First-principles data

With HSE06 on r2SCAN+rVV10 geometries, we obtain for anatase TiO2 with 1 Zn for Ti and 1 W for Ti in 16 formula units (lowest arrangement found, stress-free, space group Pmm2) (remark: not checked against measurements) a calculated band-gap energy of 3.56 eV. Calculations on wurtzite Al0.75Sc0.25N with 4.17% Mg and 4.17% Hf on the cation sublattice (no applied stress, one quasirandom Al32Sc12Hf2Mg2N48 supercell, single-domain homogeneous reversal by way of the h-BN-type structure) with HSE06 on r2SCAN+rVV10 geometries yield a calculated band-gap energy (at the transition state) of 3.07 eV. Calculations on polar orthorhombic (Pca21) ZrO2 with Ca on 6.25% of the cation sites and compensating vacancies on 3.12% of the O sites (clamped to the polar phase's (001) plane at 0% biaxial strain, in its own lowest orientation, one quasi-random Zr30Ca2O62 cell) with r2SCAN (remark: not checked against measurements; the best-oriented polar phase is strongly distorted) yield a calculated band-gap energy (counting any defect levels) of 4.23 eV. Calculations on wurtzite ZnO with 16.7% Na and 16.7% B on the cation sublattice (fully relaxed, single Zn32Na8B8O48 SQS) with LDA (remark: the same calculation in HSE06 missed its lab check) yield a calculated band-gap energy (counting any defect levels) of 0.92 eV. With PBEsol, we obtain for Ca/Hf co-doped rocksalt Al0.67Sc0.33N with 4.17% Ca and 4.17% Hf on the cation sites (fully relaxed, single Al28Sc16Hf2Ca2N48 SQS) (remark: the same calculation in HSE06 missed its lab check) a calculated band-gap energy (counting any defect levels) of 0.91 eV. With HSE06 on r2SCAN+rVV10 geometries, we obtain for polar orthorhombic (Pca21) HfO2 with Ca on 6.25% of the cation sites and compensating vacancies on 3.12% of the O sites (epitaxial constraint: polar phase (111), biaxial strain -2%, orientation of lowest energy for this phase, 1 SQS, Hf30Ca2O62) (remark: not checked against measurements) a calculated band-gap energy (counting any defect levels) of 5.16 eV. Calculations on anatase-type TiO2 doped with 1 Ti-site Nd and 1 O-site F per 16 formula units (lowest-energy configuration found, zero stress, space group P1) with DD-PBE0 on r2SCAN+rVV10 geometries (remark: not checked against measurements; 4f levels left out) yield a calculated band-gap energy of 3.59 eV. Calculations on indium- and vanadium-doped TiO2 anatase (1 In and 1 V in place of titanium in 16 formula units) (lowest-energy configuration found, zero stress, space group P1) with DD-PBE0 on r2SCAN+rVV10 geometries (remark: not checked against measurements) yield a calculated band-gap energy of 3.38 eV.